Computed values

Within r2SCAN, K7Bi9O24 (potassium bismuth oxide) (space group Pm) is found to have a net magnetization of 0.00 Bohr magnetons per atom.
CaAl2Si2 (calcium aluminum silicide) (space group P-3m1) was studied in r2SCAN, where its net magnetization equals 0.00 Bohr magnetons per atom.
Within PBEsol, the Ba-Ag compound BaAg2 (space group Imma) is found to have a net magnetization of 0.00 Bohr magnetons per atom.
Within r2SCAN, Nb6VS8 (niobium vanadium sulfide) (space group P2/m) is found to have a net magnetization of 0.00 Bohr magnetons per atom.
Within r2SCAN+rVV10, Li2Ba3HfSi3 (lithium barium hafnium silicide) (space group Pmmn) is found to have a net magnetization of 0.00 Bohr magnetons per atom.
Within r2SCAN, NaAl3Ti2O9 (space group R-3) is found to have a net magnetization of 0.00 Bohr magnetons per atom.
Within r2SCAN, Pb2WO5 (space group C2/m) is found to have a net magnetization of 0.00 Bohr magnetons per atom.
Within r2SCAN, CoNiP (cobalt nickel phosphide) (space group F-43m) is found to have a net magnetization of 0.00 Bohr magnetons per atom.
AgBaN (silver barium nitride) (space group I4/mmm) was studied in r2SCAN+rVV10, where its net magnetization equals 0.00 Bohr magnetons per atom.
Within r2SCAN, Sr3ScRhO6 (space group R-3c) is found to have a net magnetization of 0.00 Bohr magnetons per atom.
Zr2CCl2 (space group R-3m) was studied in vdW-DF3-opt2, where its net magnetization equals 0.00 Bohr magnetons per atom.
the Pt-Ga-Al compound PtGaAl (space group R-3m) was studied in r2SCAN, where its net magnetization equals 0.00 Bohr magnetons per atom.